First-principles data

LiLaSiSe4 (Ama2) by r2SCAN+rVV10 → formation energy -1.4 eV per atom
Si: the Si(001) surface with 1 B and 2 Ga added, structure abf0f1 by PBEsol → energy from the start -3.08 eV